First-principles data

PBE0 gives Rb₂MnS₂ (space group Ibam) (remark: not the ground state) a computed band gap of 3.52 eV.
HSE06@PBE gives Mg3CdN2I2 (space group Cmm2) (+2.4% uniaxial strain along [010]) (remark: doubtful: the step to a band edge, which was taken from another method's bands, may not hold here) a computed band gap of 1.56 eV.